Zn3BaO4 (space group I-42m, tetragonal) by r2SCAN -> formation energy from the elements -1.83 eV per atom